Calculations on the reaction SiH2I2* → SiHI2* + H* on Si-terminated PtSi(011) (axes b < a < c) precovered with 3.8 CH3 per nm² (1.58 nm² surface supercell) with rev-vdW-DF2 yield a d_TS(Si-H), breaking bond of 1.54 angstrom, a modulus of the imaginary harmonic frequency of the transition structure on a rigid slab of 41 cm^-1, a q_ads(TS), net Bader charge of -0.17 e and a ZPVE correction to the forward barrier height of -0.05 eV.
With rev-vdW-DF2, we obtain for the reaction Si2H6* → SiH3SiH2* + H* on Ni/Si-terminated NiSi(111) precovered with 2.6 PF3 per nm² (1.16 nm² cell) (remark: the layer rearranges into a higher form than its reference, and a lower one may exist) a d_TS(Si-H), breaking bond of 1.95 angstrom, a modulus of the imaginary harmonic frequency of the transition structure on a rigid slab of 343 cm^-1, a q_ads(TS), net Bader charge of -0.08 e and a ZPVE correction to the forward barrier height of -0.08 eV.
With rev-vdW-DF2, we obtain for dissociation of adsorbed SiHCl3 into adsorbed SiCl3 and adsorbed H on Ni-terminated δ-Ni2Si(100), axes ordered b < a < c, at a CO precoverage of 5.7 nm⁻² (1.05 nm² surface supercell) (remark: the layer rearranges into a higher form than its reference, and a lower one may exist) a d_TS(Si-H), breaking bond of 2.20 angstrom, a modulus of the imaginary harmonic frequency of the transition structure on a rigid slab of 335 cm^-1, a q_ads(TS), net Bader charge of -0.12 e and a ZPVE correction to the forward barrier height of -0.06 eV.
Calculations on the SiH4* + Br* → SiH3* + HBr* step on Si-terminated MoSi2(112) (tetragonal phase) at 6.5 nm⁻² Br precoverage (1.24 nm² surface supercell) with rev-vdW-DF2 (remark: the layer has a lower arrangement that the search missed; the surface itself rearranges; the layer rearranges into a higher form than its reference, and a lower one may exist) yield a d_TS(Si-H), breaking bond of 1.74 angstrom, a d(H–Br) at the transition state for the incipient bond of 1.81 angstrom, a modulus of the imaginary harmonic frequency of the transition structure on a rigid slab of 558 cm^-1, a q_ads(TS), net Bader charge of -0.25 e and a ZPVE correction to the forward barrier height of -0.09 eV.